DFT results

1. Ba2In2O5 (space group Ima2), gap: own, wavelength: 589, thickness: 500: r²SCAN with independent particles and r²SCANh's gap polarization-dependent absorption edge shift 0.16 eV, abs. coeff. (589 nm) 0.00 per μm, maximum theoretical power conversion efficiency (PCE) of a solar absorber layer 500 nm thick 3.6 %, high-frequency dielectric constant ε_∞ in the independent-particle approximation 3.96
2. Li3BN2 (space group P42/mnm), gap: HSE06, wavelength: 589, thickness: 500: r²SCAN with independent particles and HSE06's gap polarization-dependent absorption edge shift 0.34 eV, abs. coeff. (589 nm) 0.00 per μm, maximum theoretical power conversion efficiency (PCE) of a solar absorber layer 500 nm thick 0.0 %, high-frequency dielectric constant ε_∞ in the independent-particle approximation 3.67, Abbe no. 28.2